hexagonal BeHfSi [P6_3/mmc] / PBEsol / energy of formation -0.70 eV/atom
monoclinic Co2Pt2GeSi3 [Pm] / PBE (remark: doubtful: it includes the strain energy of another functional's geometry) / energy of formation -0.54 eV/atom
monoclinic GaNbSe4 [P2/m] / MACE-MPA-0 (machine-learned potential) (remark: doubtful: it includes the strain energy of another functional's geometry) / energy of formation -0.52 eV/atom
Zn2Ge3Sn3O8 [P4mm] / LDA (remark: doubtful: it includes the strain energy of another functional's geometry) / energy of formation -1.32 eV/atom
CuTi4AlSe8 [F-43m] / PBE / energy of formation -0.98 eV/atom
trigonal NbMoSe3Te [P3m1] / optB88-vdW / energy of formation -0.60 eV/atom
cubic Fe2Ni [Fm-3m] / MACE-MPA-0 (machine-learned potential) / energy of formation 0.50 eV/atom
tetragonal Ba2LaTi3O8 [P4/mmm] / MACE-MPA-0 (machine-learned potential) / energy of formation -3.16 eV/atom
monoclinic ZrPtS2Se2 [P2/m] / PBE+D3(BJ) / energy of formation -0.85 eV/atom
NdNi2Ga [Pnma] / PBE / energy of formation -0.47 eV/atom
monoclinic Zr5TiN6 [C2/m] / MACE-MPA-0 (machine-learned potential) / energy of formation -1.72 eV/atom
monoclinic Ti5Cr2N7 [C2/m], ordered C2/m structure with 33% unlike-atom pairs / PBEsol / energy of formation -1.56 eV/atom
trigonal Cd4Hg4Te7Se [P3m1] / PBEsol / energy of formation -0.26 eV/atom
trigonal LiCdVF6 [P-31c] / PBE+U / energy of formation -3.00 eV/atom
tetragonal SrCaRuO4 [I4mm] / LDA (remark: doubtful: it includes the strain energy of another functional's geometry) / energy of formation -2.43 eV/atom
Pb2Sn4SSe5 [Cm] / PBE / energy of formation -0.47 eV/atom